Crystal	Space group	Case	Functional	Remark	Result
2-atom cluster of iridium on an α-cristobalite SiO2(101) slab terminated with 4.9 single silanols nm⁻²	-	most stable structure located, not reacted with the substrate	rev-vdW-DF2	the same calculation in r2SCAN+rVV10 missed its lab check; rests on an intact structure that is metastable against reacting with the surface	formation energy per metal atom (reference: bulk metal) 4.62 eV; Eb = (E_slab + n E_atom − E_cluster/slab)/n 3.08 eV
MgO	No. 225	diffusion of interstitial fluorine, path: the lowest for long-range travel, charge -1	r2SCAN meta-GGA	not checked against measurements	minimum eigenvalue of ΔPij = Pij(saddle) − ⟨Pij(ground state)⟩, averaged over orientations, P being the elastic dipole tensor (positive for expansion) -13.7 eV; second-largest eigenvalue of the migration dipole tensor P_sad − ⟨Pgs⟩, ground state averaged over its orientations, positive sign for dilation 5.2 eV; highest principal value of the activation elastic dipole tensor (saddle point minus orientation-averaged ground state, positive for expansion) 15.4 eV
aqueous conversion of [Zn(NH3)(OH)(H2O)3]⁺ (trigonal bipyramidal, singlet) to [Zn(NH3)(OH)(H2O)2]⁺ (tetrahedral, singlet)	-	mass-balanced with liquid-phase water	LC-ωPBE-D3(BJ)/SMD//B3LYP-D4 with no outer waters	not checked against measurements	standard Gibbs energy change at 25 °C -7.2 kJ/mol
amorphous In-Ga oxide (In:Ga = 3:1)	-	O atom (neighbours In at 2.04 Å (which has 4 O), In at 2.06 Å (5 O), In at 2.09 Å (5 O); 2.54 Å from the defect) at an O vacancy (charge 0; the missing O was bonded to 2 In and 1 Ga; nearest metals Ga at 1.6 Å, In at 2.2 Å, In at 2.6 Å, Ga at 3.0 Å and In at 3.6 Å)	LAK on r²SCAN geometries	such values missed their lab check; a learned potential made the glass	C_Q(¹⁷O) 6.42 MHz; ηQ 0.41
w-InN	-	phosphorus-on-indium substitution (PIn), in the q = +2 charge state	GGA-PBEsol	the host's gap nearly or wholly closes in this functional	smallest eigenvalue of the on-site force-constant matrix of P 29.0 eV/Å²; intermediate principal on-site spring constant k_mid of phosphorus 29.3 eV/Å²; on-site spring constant k_max of phosphorus in the direction of greatest stiffness 29.3 eV/Å²
ML SnS (SnS structure)	-	+2% uniaxial armchair strain, no in-plane Poisson relaxation, optimization started from the polar phase	GGA-PBEsol	not checked against measurements	armchair 2D stress σac (positive = tensile) 0.49 N/m; 2D normal stress along the zigzag axis (tension positive, compression negative) 0.39 N/m
wurtzite AlN with Ga on 66.7% of the cation sites	-	stress-free, one quasi-random Ga32Al16N48 cell, single domain	DFT-LDA	the same calculation in r2SCAN+rVV10 missed its lab check	piezoelectric modulus d33 3.4 pm/V; piezoelectric modulus d31 -1.7 pm/V; piezoelectric modulus d15 -3.5 pm/V; film piezoelectric modulus d33,f under substrate clamping, along c 2.51 pm/V
gas-phase reaction e + MoCl5(NCO) → MoCl4(NCO) + Cl⁺ + 2e	-	-	r²SCAN-D4//ωB97X-D3(BJ)	not checked against measurements	thermochemical onset at 0 K 14.83 eV
bare TiN(100) facet	-	reaction SiMe3(NMe2) → SiMe3* + NMe2* (dissociative adsorption), surface cell area 1.16 nm²	r²SCAN+rVV10	not checked against measurements; its electronic state is in doubt	ΔE_ads before reaction (negative if bound) -1.21 eV
low-density a-InGaZnO4 (5.53 g/cm³) with interstitial H	-	q = -1, H–Zn = 1.62 and 1.70 Å, nearest O at 2.48 Å from H	r2SCAN meta-GGA	a learned potential made the glass; this method's wavenumbers just missed their lab check	maximum harmonic vibrational wavenumber of H 1611 cm-1; Bader atomic charge of H -0.40 e
isolated slab with 8 metal-atom layers built from bulk ferroelectric Pca21 ZrO2 in the (001) orientation	-	c-axis polarization, per 27 Å² cell: 1 extra F⁻ on the positive side, 1 F in place of O on the negative side	r²SCAN+rVV10	not checked against measurements	average M–F_2c bond length on the positive polar face 2.25 angstrom; average Bader charge of 2-fold coordinated F on the positive polar surface -0.79 e; average M–O_2c bond length on the positive polar face 2.02 angstrom; average Bader charge of 2-fold coordinated O on the positive polar surface -1.29 e; average M–O_3c bond length on the positive polar face 2.17 angstrom; average Bader charge of 3-fold coordinated O on the positive polar surface -1.26 e
epsilon-NiIn	P6/mmm	-	RPBE + Boltzmann transport	the same calculation in r2SCAN missed its lab check	ρph along the a axis at 295 K 29.8 μΩ·cm; phonon-limited electrical resistivity along c at 295 K 4.37 μΩ·cm; direction-averaged phonon-limited resistivity at 295 K 10.1 μΩ·cm
otherwise H-covered (000-1) surface of 4H-SiC	-	reaction C2H2(g) → C2H2* (addition to dangling bonds; one C atom bonds to the bare site) at a bare C atom, H on an adjacent C, 0.98 nm² surface cell	rev-vdW-DF2//r²SCAN+rVV10	r2SCAN+rVV10 missed its lab check on barriers	activation energy from the adsorbed state 0.17 eV; apparent barrier referenced to separated reactants -0.06 eV; reverse barrier 1.22 eV
O vacancy close to the o-Hf0.5Zr0.5O2(100)/a-SiO2 heterointerface	-	1.8 Å into the orthorhombic Hf0.5Zr0.5O2 from interface 1, total charge +1, reaction: H in the O vacancy → the vacancy + H on a nearby anion	r2SCAN meta-GGA	one path at one site in one model; only H's modes are counted; not checked against measurements	ZPE(TS) − ZPE(initial state), H isotope -0.003 eV; ZPE correction to Ea,fwd with D in place of H -0.002 eV; change in reverse barrier height due to zero-point energy, H case -0.134 eV; zero-point vibrational energy correction to the reverse activation barrier, deuterium isotope -0.095 eV; reaction ZPE change, products minus reactants, with ¹H 0.132 eV; ΔE_ZPE (reaction, D) 0.093 eV
gas-phase dissociative ionization e⁻ + Ti(MeCp)Cl3 → TiCl3 + MeCp⁺ + 2 e⁻	-	-	PBE0-D3(BJ)//ωB97X-D3(BJ)	not checked against measurements; a ground state's spin is unsure	thermochemical onset at 0 K 11.01 eV
gaseous SiMe(OEt)	-	name: ethoxo(methyl)silicon	ωB97M-V//ωB97X-D3(BJ)	-	rms radius of the orbital vacated by ionization without geometry relaxation 1.7 angstrom
amorphous Al2O3 with 7.2 OH per nm²	-	reaction [C4H12NSi]* + Ru(tmm)(CO)3 → [C4H12NSi]Ru(tmm)(CO)2* + CO (Ru(tmm)(CO)3 = tricarbonyl(trimethylenemethane)ruthenium) at a full inhibitor layer of bis(dimethylamino)dimethylsilane (bound by SiMe2(NMe2)2 + H* → SiC4H12N* + C2H7N; 1.8 per nm²), 1.11 nm² cell	optB88-vdW//r²SCAN+rVV10	not checked against measurements; an unconfirmed saddle; one patch of a glass that a learned potential made; the slab has a lower form	transition-state energy referenced to the reactants at infinite separation 1.31 eV; activation barrier from the adsorbed state 2.03 eV
gadolinium-doped ZrO2 in the polar Pca2_1 phase, Gd on 6.25% of cation sites with compensating V_O on 1.56% of O sites	-	biaxially strained (-1%) (111) film, one Zr30Gd2O63 special quasi-random supercell, monodomain state, direction 1 the long axis and direction 3 the polar axis, with P measured from fluorite	r2SCAN meta-GGA	not checked against measurements	stiffness coefficient C44 73 GPa; stiffness coefficient C55 75 GPa; stiffness coefficient C66 110 GPa
gas-phase ion-pair formation e⁻ + tBuNH2 → tBu⁺ + NH2⁻ + e⁻	-	parent molecule: tert-butylamine	CCSD(T)//ωB97X-D3(BJ)	not checked against measurements	thermochemical onset at 0 K 9.71 eV
dissociation of adsorbed cyclo[C(CH3)CH2CH2CH2CH] into cyclo[C(CH3)CH2CH2CHCH]* and H* on Ru(0001)	-	-	harmonic transition-state theory on optB88-vdW//rev-vdW-DF2	the same calculation in rev-vdW-DF2 missed its lab check on barriers	log₁₀ of the forward rate constant kf (s⁻¹) at 200 °C 10.9; log₁₀ of the forward rate constant kf (s⁻¹) at 300 °C 11.3; log₁₀ of the forward rate constant kf (s⁻¹) at 400 °C 11.6; log10 of the reverse rate constant in s⁻¹ at 300 °C, per site at unit coverages 7.0; log10 of the reaction probability per gas-surface collision at 300 °C 0.0
Y/F co-substituted tetragonal HfO2 of space group P42/nmc, with Y on 6.25% of cation sites and F on 3.12% of anion sites	-	fully relaxed, single Hf30Y2O62F2 SQS	HSE06 hybrid DFT	not checked against measurements; the tetragonal cell is distorted, and is tetragonal only on average	theoretical Eg (counting any defect levels) 6.19 eV
a free-standing (001) film of 4 cation layers cut from tetragonal (P42/nmc) HfO2	-	indexed on a 3.6 × 3.6 × 5.2 Å cell, in-plane lattice relaxed, with areas as cut, bare	r²SCAN on r²SCAN+rVV10 geometries	not checked against measurements; the film left that phase as it relaxed, and what it became depends on the search	slab energy in excess of the bulk crystal divided by the total area of both surfaces 0.931 J m-2; energy difference E − Em (m: bulk monoclinic P21/c phase) 516.6 meV per cation; absolute vacuum-level difference between the two surfaces 0.00 eV
gas-phase reaction GaI3 + H2O → GaI2(OH) + HI	-	-	ωB97M-V//PBE0-D3(BJ)	not checked against measurements	reaction enthalpy at 298 K 66.1 kJ/mol; ΔG (298 K, 1 bar) 62 kJ/mol; ΔG (500 K, 1 bar) 58 kJ/mol; ΔG (700 K, 1 bar) 53 kJ/mol
cleavage of the Ge-H bond in GeH(GeH3)2-H (Ge cluster model) by aqueous OH⁻	-	1 further explicit water, etchant at 1 mol/L, direct path with no adduct	PBE0-D3(BJ)/SMD//B3LYP-D4	this method missed its lab check; no saddle was found, so a constrained structure stands in for it; with so few waters the separated reactants lie too high, so the etchant seems too reactive	free energy of activation for step 1 (Ge-H bond rupture with Ge-O bond formation) relative to the separate reactants at 25 °C 101.2 kJ/mol
amorphous In-Ga-Zn oxide (In:Ga:Zn = 3:1:2)	-	O atom (bonded to 1 In and 3 Zn; 2.92 Å from the defect) at interstitial H (charge +1; as a hydroxyl; nearest metals Zn at 2.3 Å, Zn at 2.5 Å, Zn at 2.5 Å, In at 2.6 Å and In at 2.7 Å)	HSE06 on r²SCAN geometries	such values missed their lab check; a learned potential made the glass	C_Q(¹⁷O) 2.23 MHz
Si(100)-(2×1), with one H on each dimer atom	-	etch step (*Si)2(*SiH)SiH + H2(g) → (*Si)(*SiH)SiH2 + *SiH (H2 breaking the Si-Si back bond), 1.18 nm² cell	rev-vdW-DF2//r²SCAN+rVV10	not checked against measurements	adsorption energy of the reactant in the initial state, negative when bound -0.05 eV; energy of the product relative to the separated reactants 0.59 eV
substitutional zirconium on an tantalum site in a-Ru50Ta50	-	mean of the per-site values	PBEsol on r²SCAN geometries	not checked against measurements; a learned potential made the glass; only 2 sites gave a value	substitutional formation energy referenced to bulk Zr and bulk Ta -0.22 eV
W impurity in a Σ7 [-111](321) symmetric tilt boundary of BCC Mo	-	taking the place of molybdenum atoms, 2.69 solute atoms per square nanometre	PBEsol + Landauer transport	the same calculation in r2SCAN missed its lab check on pure metals' clean boundaries; the solute hardly binds there; the solute's site lies off the boundary plane; may not be converged	ΔγGB (specific resistance change from the clean GB) 0.019 fΩ m²; AR 0.758 fΩ m²; 1 − T̄ (T̄ = mean electron transmission probability) 48.3 %; Landauer G/A 0.6371 ×10¹⁵ S/m²
gaseous RuF2(OH)⁻	-	quintet, anion of: difluoro(hydroxo)ruthenium	r²SCAN-D4//ωB97X-D3(BJ)	the singlet is spin-contaminated, so the true gap may differ much; a ground state's spin is unsure	singlet energy relative to the quintet (without ZPE) 0.56 eV
the gas-phase dissociative ionization e⁻ + SnMe2Et → SnMeEt⁺ + CH3 + 2 e⁻	-	-	PBE0-D3(BJ)//ωB97X-D3(BJ)	not checked against measurements	thermochemical onset at 0 K 9.09 eV
thermal atomic layer deposition of iridium on Ir(111) with Ir(EtCp)(CO)₂ as precursor, O2 as first co-reactant and CH3OH as second co-reactant	-	doses: 10 Pa for 2 s then 100 Pa for 10 s then 100 Pa for 10 s, with 5 s purges	a mean-field microkinetic model on RPBE//rev-vdW-DF2 (worse than guessing on published processes)	this model missed its lab check; the precursor already loosens a ligand as it lands; the model has no sink for the precursor's carbon, so any that stays limits growth; etching; that may be false, as this functional puts deposition too far uphill; etching may be this functional's error	net number of Ir atoms deposited per unit area per cycle at 400 °C -49000 atoms/nm²
β-Si3N4	P63/m	Al on Si's site next to Si on N's site, charge +4, Cs symmetry, local vibrational mode: the 2nd highest of 3, mostly of atoms other than the defect's Al, in a phonon gap	PBEsol at r²SCAN's lattice	its lab check passed, but had no case like this	mode frequency (harmonic) 782 cm-1